Computed values

Sc2NiAl [P4/mmm], (110) surface, 4.5 Å film by DFT-HSE06 → density of states within about 0.2 eV of the Fermi level 0.934 states/eV per atom
BaMnRuP2 [I-4m2] by PBEsol+DMFT → largest lasting moment of a d shell in the paramagnet 1.474 μB, largest instantaneous moment of a d shell 2.382 μB, mass enhancement of the quasiparticles 2.447
Mg2Rh, (110) film, about 11 Å thick, with Al for the outermost Mg by DFT-r2SCAN → calculated band gap 0.00 eV
MgHf4Zn(101) slab [P4/mmm], 12.2 Å thick film by DFT-r2SCAN → mean distance to the nearest neighbour 2.963 Å, distance between the film's outermost nuclei 11.05 Å, shortest distance between two atoms 2.846 Å
InGa7P2As6 [Cmm2] by AM05 → calculated widest gap near the Fermi level 0.561 eV, calculated gap between filled and empty levels 0.561 eV
Cu2In2TeS3 [C2] by PET-OMat-S (machine-learned potential) → shear modulus (Hill average) 22.87 GPa, Young's modulus (Hill average) 60.56 GPa, highest zone-centre vibration of the computed cell 283.6 cm⁻¹, energy of mixing from CuInS2 and CuInTe2 in the I-42d structure 25.57 meV/atom, Poisson's ratio (Hill average) 0.324, longitudinal speed of sound in a polycrystal 4.167 km/s
Sc2BiS [R-3m] by DFT-PBEsol → density of states within about 0.4 eV of the Fermi level 0.611 states/eV per atom
MgVN2(10-10) slab [R-3m], 5.8 Å thick film by r2SCAN+D3(BJ)-ATM (remark: doubtful: it includes the strain energy of another functional's geometry) → surface energy 2.72 J/m2
InGaBAs3 [Imm2], substitutional Cd on the In site, 1 of 5 replaced by DFT-PBEsol (remark: doubtful) → net spin moment of the cell 0.368 μB, largest spin moment on one atom 0.035 μB
Zr3In [P6_3/mmc] by HSEsol → calculated band gap 0.00 eV
Li3PTe4 [Pmn2_1] by DD-r2SCANH → calculated band gap 1.96 eV
VPt(101) slab [P4/mmm], 11.0 Å thick film by PET-OMAD-S (machine-learned potential) → surface energy 2.33 J/m2
Fe2Si3 [P-3m1], Al substituting for Fe, 1 in 18 by r2SCAN+rVV10 → density of states within about 0.4 eV of the Fermi level 0.499 states/eV per atom
BaPdSn [P2_13], neutral H interstitial defect, vs. pure elements, 24 atoms/cell by BLYP (remark: doubtful: it includes the strain energy of another functional's geometry) → formation energy -0.04 eV
CeCoC2(010) slab [Cc], 5.2 Å thick film by SevenNet-0 (machine-learned potential) → surface energy 1.30 J/m2
Cd2Zn3S2Se3 [Imm2] by Stillinger-Weber (force field) → volume 23.4 Å³/atom
MgZnO2(100) slab [Pmma], 6.4 Å thick film by vdW-DF2 → calculated band gap 2.17 eV [experimental value: Mg0.5Zn0.5O (alloy): band gap = 4.5 eV (film)]
Rh2CuAl8 [C2/m], substitutional Si on the Al site (13-fold site), 1 of 24 replaced by DFT (LDA) (remark: doubtful: it includes the strain energy of another functional's geometry) → substitution energy 0.16 eV
copper iodide, neutral I vacancy in a sheet, 36-atom supercell, I-rich conditions by DFT-r2SCAN → formation energy 2.58 eV
Pt5Ga3 [Pbam] by DFT-r2SCAN → elastic Debye temperature 237.7 K
DyAgPb [P6_3mc] by mBEEF → calculated band gap 0.00 eV
NbW2CrN2 [P4mm] by DFT-r2SCAN → lattice constant a 3.026 Å, lattice constant c 7.566 Å, density 12.96 g/cm³, mean distance to the nearest neighbour 2.110 Å, mean distance from Nb to its 5 nearest neighbours 2.189 Å
Nb6WRh [I4/mmm], (100) surface, 11.4 Å film by DFT-r2SCAN → mean distance to the nearest neighbour 2.734 Å, distance between the film's outermost nuclei 9.197 Å, shortest distance between two atoms 2.618 Å
CaRuP, (100) film, about 12 Å thick (on the ordered crystal's own axes) by DFT-PBEsol → work function 3.21 eV